Calculations on a C dangling bond (backed by three Si, a C adatom over a second-layer C) with added H near the interface of SiO2 on the polar faces of 4H-SiC (model 2) (0.4 Å into a-SiO2 from interface 1 (a-SiO2 on Si-face (0001) 4H-SiC)) with HSE (remark: one site in one model; shallow levels aren't counted; a lower structure may be missing; the defect moves or rebonds away from this site) yield a stable charge with the Fermi level at the VBM of 4H-SiC of 2 e and a stable charge with the Fermi level at the CBM of 4H-SiC of 0.00 e.